DFT results

monoclinic Cu2GeO3 in Cc, #9 / SevenNet-l3i5 (machine-learned potential) (remark: doubtful: it relaxed to a cell whose proportions differ from the given one's by over 8%) / energy of formation -0.89 eV per atom
Nb4Mo2C3 in P3m1 / PET-OMat-S (machine-learned potential) / energy of formation -0.39 eV per atom
tetragonal AlCoCuRu in P4mm, #99, +2.25% [001]/[110] shear strain / HSE (remark: doubtful: the run may have ended in a false, metastable or unconverged electronic or spin state) / net moment 0.63 μB per atom
cubic AlCu4 in P213, #198, +3% equibiaxial strain in (001) / LDA / density of states within about 0.4 eV of the Fermi level 0.286 states/eV per atom